Computed values

Compound & Space group & System & Theory & Remark & Result \\
\hline
SiC & F-43m & Mg on Si's site at the C core of the 90° Shockley partial, Burgers vector 1/6⟨112⟩, line along ⟨110⟩, glide plane (111), core structure: glide set, with the double-period reconstruction, one defect per 12.3 Å of line & HSE06 on r²SCAN geometries & the same calculation in r2SCAN missed its lab check in Si & binding energy to the dislocation (positive = attractive) at a Fermi level 0.55 eV above the VBM 2.05 eV; binding energy to the dislocation (positive = attractive) at a Fermi level 2.23 eV above the VBM 1.10 eV \\
Ta & Im-3m & Sc on Ta's site at the ⟨100⟩ edge dislocation, Burgers vector ⟨100⟩, line along ⟨011⟩, glide plane (011), one defect per 9.3 Å of line & r²SCAN on PBEsol geometries & this method missed its lab check & dislocation binding energy E$_b$ (E$_b$ > 0 means attraction) 1.47 eV \\
cubic gallium arsenide & F$\bar{4}$3m & V_Ga at the Ga core of the vacancy-type Frank partial, b = 1/3⟨111⟩, line direction ⟨110⟩, stacking fault on (111), lowest-energy core structure found, one defect per 16.0 Å of dislocation line & HSE06 on r²SCAN geometries & the same calculation in r2SCAN missed its lab check in Si; includes the potential of a charged line, which depends on the cell; may include the metastable core's own relaxation & binding energy to the dislocation (positive = attractive) for a mid-gap Fermi level, charge state -1 at the core and -2 in the bulk 2.90 eV; defect–dislocation binding energy for q = +1, positive for attraction 2.87 eV; defect–dislocation binding energy for q = -1, positive for attraction 3.18 eV \\
Ge & Fd-3m & Cr on Ge's site at the Lomer edge dislocation, Burgers vector 1/2⟨110⟩, line along ⟨110⟩, glide plane (001), core structure: 5/7 ring, one defect per 16.1 Å of line & HSE06 on r²SCAN geometries & the same calculation in r2SCAN missed its lab check in Si; an electronic state is unsure; the crystal between the cell's cores is strongly sheared & binding energy to the dislocation (positive = attractive) at a Fermi level 0.05 eV above the VBM 0.77 eV; binding energy to the dislocation (positive = attractive) at a Fermi level 0.14 eV above the VBM 0.95 eV \\
cubic silicon & Fd$\bar{3}$m & Ti interstitial at the perfect screw (0°) dislocation, Burgers vector 1/2⟨110⟩, line along ⟨110⟩, core structure: glide set, reconstructed with a double period, one defect per 15.4 Å of line & HSE06 on r²SCAN geometries & the same calculation in r2SCAN missed its lab check & defect–dislocation binding energy for q = +1, positive for attraction 0.43 eV; defect–dislocation binding energy for q = 0, positive for attraction 0.91 eV \\
ZnO & P63mc & interstitial Na at the perfect basal screw dislocation, Burgers vector 1/3⟨11-20⟩, line along ⟨11-20⟩, core structure: shuffle set, in the middle of a six-membered ring, one defect per 12.9 Å of line & r²SCAN & this method missed its lab check in Si & binding energy to the dislocation (positive = attractive) at a Fermi level 0.01 eV above the VBM 0.31 eV; binding energy to the dislocation (positive = attractive) at a Fermi level 1.19 eV above the VBM 0.31 eV \\
cubic niobium & Im$\bar{3}$m & Mn solute substituting for Nb at the 71° mixed dislocation with Burgers vector 1/2⟨111⟩, b = 1/2⟨111⟩, ξ ∥ ⟨111⟩, (110) glide plane, defect repeated periodically every 8.5 Å along the line & RPBE on PBEsol geometries & the same calculation in r2SCAN missed its lab check in other metals & dislocation binding energy E$_b$ (E$_b$ > 0 means attraction) 0.63 eV \\
hexagonal gallium nitride & P6$_3$mc & interstitial Cu at the threading screw (c-type) dislocation, pure screw, b = [0001] along its own line, minimum-energy core found, single defect in a cell 10.4 Å long along the line & HSE06 on r²SCAN geometries & the same calculation in r2SCAN missed its lab check in Si & binding energy to the dislocation (positive = attractive) at a Fermi level 1.36 eV above the VBM 3.18 eV; binding energy to the dislocation (positive = attractive) at a Fermi level 3.07 eV above the VBM 4.96 eV \\